First-principles data

Formula, Symmetry, Case, Theory, Volume per atom [Å³/atom]
GeSi5N8, R-3m, at 3 GPa, PBE, 8.6